DFT results

Within rev-vdW-DF2, the reaction CH3* + O* → CH2* + OH* on Mo(111) (remark: this method missed its lab check) is found to have an activation energy E_a (reference: reactants adsorbed separately) of 1.06 eV.

Within rev-vdW-DF2, c-[CH(O)CH2CH2CHCHCH2CH2CH]* + O* → c-[CCH2CH2CH(O)CHCH2CH2CH]* + OH* on Rh(211) (remark: this method missed its lab check) is found to have an activation energy E_a (reference: reactants adsorbed separately) of 1.25 eV.

the reaction RuCp2* + O* → Ru(cyclo[CCHCHCHCH])(Cp)* + OH* on Ru(0001) precovered with 10.1 O per nm² (in-plane cell area 1.59 nm²) was studied in rev-vdW-DF2 (remark: this method missed its lab check on clean surfaces' barriers; includes a transfer of charge that depends on the cell, and is probably overstated), where its activation energy E_a (reference: reactants adsorbed separately) equals 1.21 eV.

the elementary step IrCl3* + Si* → IrCl2* + SiCl* on Ir(111) was studied in rev-vdW-DF2 (remark: this method missed its lab check; the barrier may be too low, as DFT didn't follow the whole path; a lower minimum lies just before the saddle), where its activation energy E_a (reference: reactants adsorbed separately) equals 0.04 eV.